DFT results

amorphous InGaZnO_x (In/Ga/Zn molar ratio 2/3/1), O atom (bonded to 3 Ga and 1 Zn; to 1 In and 3 Ga without the defect; 3.01 Å from the defect) at interstitial H (charge -1; as a hydroxyl; nearest metals Ga at 2.3 Å, Ga at 2.4 Å, In at 2.7 Å, In at 2.8 Å and In at 3.0 Å) by r²SCAN (remark: not checked against measurements; a learned potential made the glass; metals trap two of the electrons, and in HSE06 such forms are almost never as stable as charge +1; includes a lasting rearrangement of the glass; without the cell's charged background, about 0.2 eV higher per unit of positive charge; with the core hole its sign may differ) -> initial-state chemical shift of the O 1s binding energy from its mean in the defect-free film -0.31 eV, initial-state oxygen 1s core-electron binding energy minus that of the same atom without the defect -0.20 eV
amorphous InGaZnO_x (In/Ga/Zn molar ratio 3/2/1), O atom (bonded to 3 In; 2.94 Å from the defect) at interstitial H (charge +1; as a hydroxyl; nearest metals In at 2.4 Å, In at 2.6 Å, Ga at 3.0 Å, In at 3.1 Å and In at 3.3 Å) by r²SCAN (remark: not checked against measurements; a learned potential made the glass; without the cell's charged background, about 0.2 eV higher per unit of positive charge; with the core hole its sign may differ) -> initial-state chemical shift of the O 1s binding energy from its mean in the defect-free film 0.13 eV, initial-state oxygen 1s core-electron binding energy minus that of the same atom without the defect 0.08 eV
amorphous InGaZnO_x (In/Ga/Zn molar ratio 4/1/1), O atom (bonded to 1 In, 1 Ga and 2 Zn; 2.78 Å from the defect) at interstitial H (charge -1; as H on metal; nearest metals Zn at 1.6 Å, In at 1.9 Å, Ga at 2.8 Å, In at 2.9 Å and Ga at 3.0 Å) by r²SCAN (remark: not checked against measurements; a learned potential made the glass; usually not the lowest form at this charge; includes a lasting rearrangement of the glass; without the cell's charged background, about 0.2 eV higher per unit of positive charge; with the core hole its sign may differ) -> initial-state chemical shift of the O 1s binding energy from its mean in the defect-free film 0.44 eV, initial-state oxygen 1s core-electron binding energy minus that of the same atom without the defect -0.24 eV
amorphous InGaZnO_x (In/Ga/Zn molar ratio 1/3/6), O atom (bonded to 3 Zn; 3.45 Å from the defect) at an O vacancy holding two H (charge +2; as one H on metal and a hydroxyl; the missing O was bonded to 2 Ga and 1 Zn; nearest metals Ga at 1.8 Å, Ga at 1.9 Å, Zn at 2.6 Å, Zn at 3.2 Å and Ga at 3.4 Å) by r²SCAN (remark: not checked against measurements; a learned potential made the glass; without the cell's charged background, about 0.2 eV higher per unit of positive charge; with the core hole its sign may differ) -> initial-state chemical shift of the O 1s binding energy from its mean in the defect-free film -0.69 eV, initial-state oxygen 1s core-electron binding energy minus that of the same atom without the defect -0.04 eV